First-principles data

[r²SCAN+rVV10] α-cristobalite SiO₂(101) slab with 4.9 single Si–OH groups per square nanometer of surface, reaction O-H* + Pd(acac)2 → O-Pd(acac)* + Hacac (first ligand exchange), 1.63 nm² supercell (remark: so low a frequency is only rough): imaginary wavenumber of the transition state (lower limit) = 87 cm⁻¹